Simulation summary

[MACE-MPA-0 (machine-learned potential)] alpha-Cr2Ti, -3% biaxial strain in the (001) plane: minimum optical phonon frequency ω_min at the Γ point (imaginary modes negative) = 176.8 cm-1
[PBEsol] orthorhombic tungsten triselenide (WSe3) (Imma, orthorhombic): mass density = 7.783 g/cc, nearest-neighbor distance averaged over all atoms = 2.466 angstrom, unit cell dimension a = 7.003 angstrom, b-axis lattice constant = 8.690 angstrom, unit cell dimension c = 5.901 angstrom, avg. 1NN shell distance (Se site) = 2.465 angstrom
[r2SCAN] tetragonal AgBaGeMg2 (I4mm, tetragonal): ρ(300 K) = 23.0 μΩ·cm
[PBEsol+D3(BJ)] rhombohedral HgTe5Zn4 (R3m, rhombohedral), +3% uniaxial strain along [1-100], other dimensions held: computed E_gap = 0.18 eV
[HSE06] tetragonal Ca2O4Ta (I4/mmm, tetragonal), at 2 GPa (remark: without LO-TO splitting): highest Γ-point phonon frequency = 700 cm-1
[SCAN+rVV10] tetragonal CoTi2 (I4/mcm, tetragonal): average DOS within approximately ±0.2 eV of the Fermi level = 1.158 states/eV per atom
[MS-PBEl] YZr2Cu (P4mm): E_form = -0.07 eV/atom
[MACE-MPA-0 (machine-learned potential)] In4Se3S2 (C2/m): V/N = 26.3 A^3/atom
[PBEsol] CGe12Si3 (P3m1): V/N = 20.9 A^3/atom
[WC] monoclinic AlBInP3 (Cm, monoclinic): hole conductivity effective mass (directional harmonic mean) = 0.274 m₀
[GW (G0W0 from HSE06)] orthorhombic Li2S3Si (Cmc21, orthorhombic), at 6 GPa: computed minimum vertical band gap = 5.356 eV
[MS2] tetragonal magnesium selenide (MgSe) (P42/mnm, tetragonal): computed minimum vertical band gap = 3.351 eV; vs experimental value: MgSe (zinc blende, F-43m): band gap = 4.05 eV (300 K)
[PBEsol] tetragonal Co2GeLaP (I4mm, tetragonal): net magnetization = 0.24 μ_B/atom
[r2SCAN+D4] aluminium arsenide (AlAs): average high-frequency dielectric constant = 8.173, static refractive index n(0) averaged over directions = 2.859, ne − no = 0.000; vs experimental value: electronic permittivity = 8.16 (300 K), refractive index = 2.97 (at 900 nm)
[MS-B86bl] trigonal S2SeSr3 (P-3m1, trigonal): computed minimum vertical band gap = 3.299 eV
[r2SCAN+D3(BJ)] tetragonal F4O2Rb2Te (I4/m, tetragonal) (remark: doubtful): hole conductivity effective mass (directional harmonic mean) = 5.274 m₀
[OFR2] orthorhombic N4TaY3 (Cmmm, orthorhombic), on the lattice of Sc3TaN4: average DOS within approximately ±0.2 eV of the Fermi level = 0.188 states/eV per atom
[LDA] monoclinic VZn (P21/m, monoclinic) (remark: doubtful): Fermi velocity averaged over the Fermi surface = 2.215 10⁵ m/s
[WC] orthorhombic I4KRb3 (Cmmm, orthorhombic), -3% biaxial strain in the (001) plane: V/N = 45.7 A^3/atom
[LDA] InAlB2P4 (Pmm2): V/N = 16.2 A^3/atom
[PBEsol] tetragonal Mg3Pd4Ta (P4/mmm, tetragonal): ρ(300 K) = 13.2 μΩ·cm
[r2SCAN] tetragonal Ag4Br5Na (I4/mmm, tetragonal), -0.8% biaxial strain in the (001) plane: computed minimum vertical band gap = 2.839 eV
[AM05] rhombohedral Ce2H4Te (R-3m, rhombohedral): E_form = -0.70 eV/atom
[rev-vdW-DF2] hexagonal bismuth selenide chloride (BiSeCl) (P63mc, hexagonal): mass density = 6.016 g/cc, nearest-neighbor distance averaged over all atoms = 2.885 angstrom, unit cell dimension a = 4.111 angstrom, unit cell dimension c = 12.20 angstrom, avg. NN distance at the Se site (3 neighbors) = 2.851 angstrom